* α-RuP4, (010) facet, 9.3 Å slab: DFT-HSE06 theoretical smallest direct gap 1.217 eV [measured: bulk RuP4 (r, CdP4 type, P21/c): band gap 0.38 eV (powder, 300 to 500 K, thermal gap, twice the resistivity activation energy, resistivity vs temperature)]
* InAl2P2Sb in No. 156, substitutional Si on the P site (next to 3 Al and 1 In), 25% Si doping: r2SCAN-L density of states within about 0.4 eV of the Fermi level 0.176 states/eV per atom
* Hf2Sn2S7Se in No. 6, substitutional Al on the Sn site (next to 4 S and 2 Se), 1 in every 4 substituted: HSE06+D3(BJ) (remark: doubtful: it includes the strain energy of another functional's geometry) substitution energy -0.52 eV
* Ag2SnSTe2 in No. 36: DFT-PBEsol volume 29.1 Å³/atom
* GeSi15 in No. 25, neutral Si vacancy (site 7 of 11), 32-atom simulation cell, Ge-rich chemical potentials: DFT (LDA) (remark: doubtful: it includes the strain energy of another functional's geometry) formation energy 3.53 eV
* Ge2SSe3 in No. 8, substitutional Te on the Se site (site 3 of 3), 16.7% Te doping: DD-RSH-CAM+SOC theoretical widest gap near the Fermi level 2.228 eV, theoretical gap between filled and empty levels 2.228 eV
* La2Zn3Ge in Pmm2, Hg substituting for Zn (next to 2 Ge and 1 Zn), 1 in 12: DFT (LDA) density of states within about 0.4 eV of the Fermi level 0.810 states/eV per atom
* TaNbCrRu in No. 99: DFT-PBEsol lowest optical phonon at the zone centre (negative if imaginary) 112.4 cm⁻¹
* monoclinic Ga2S3, substitutional Au on the Ga site (site 1 of 2), 1 in every 24 substituted: r2SCAN+SOC (remark: doubtful: it includes the strain energy of another functional's geometry) substitution energy 3.54 eV
* Fe6Ge2P in No. 189, (10-10) facet, 21.8 Å slab: r2SCAN+rVV10 work function 4.63 eV
* Zn2MnPN4 in Fmm2, Al substituting for Zn, 1 in 8: DFT-PBEsol substitution energy -2.43 eV
* Pt5Ni, (010)-cut slab, roughly 12 Å in thickness, outermost Pt sites occupied by Pd: vdW-DF2 (remark: doubtful) magnetic moment 0.23 μB/atom
* ZrWAg in P4/nmm: DFT-PBEsol (remark: doubtful: the cell's symmetry or starting geometry may have kept it from a lower structure) density of states within about 0.4 eV of the Fermi level 0.652 states/eV per atom
* CsAgCdTe2 in No. 119, substitutional Bi on the Te site, 10% Bi doping: vdW-DF-C09 theoretical widest gap near the Fermi level 0.687 eV, theoretical gap between filled and empty levels 0.017 eV
* TaNb4VN6 in No. 146, neutral Nb vacancy (site 2 of 2), 48 atoms/cell: DFT-HSE06 density of states within about 0.4 eV of the Fermi level 0.170 states/eV per atom
* Rb2VF2Br4 in No. 139, (100) facet, 11.2 Å slab: DFT-r2SCAN ionization potential 6.42 eV
* Cd2HgSSe2 in P3m1, (11-20) surface, 6.4 Å film: DFT (LDA) electron affinity 4.40 eV
* MgBeSe2 in No. 8: DFT-PBEsol (remark: doubtful) electron effective mass 0.43 m_e
* WCo5Pt6 in No. 65, (010) facet, 17.0 Å slab: DFT-r2SCAN surface energy 2.20 J/m2
* AmO2 in No. 225, substitutional P on the O site, 1 in every 16 substituted: DFT-r2SCAN (remark: doubtful) density of states within about 0.4 eV of the Fermi level 0.667 states/eV per atom, spin polarisation near the Fermi level 96.34 %
* Ta13W3 in No. 38: mBEEF density of states within about 0.4 eV of the Fermi level 1.133 states/eV per atom
* LaNi2BiAs in No. 129: DFT-PBEsol lowest optical phonon at the zone centre (negative if imaginary) -30.09 cm⁻¹
* La2Mo2C3 in No. 12, (010) facet, 8.6 Å slab: vdW-DF-cx (remark: doubtful: it includes the strain energy of another functional's geometry) surface energy 1.99 J/m2
* Mg6MnGa2, (10-10)-cut slab, ~14 Å thick, indexed on the ordered crystal's axes, outermost Ga replaced by Al: HSE12s magnetic moment 0.48 μB/atom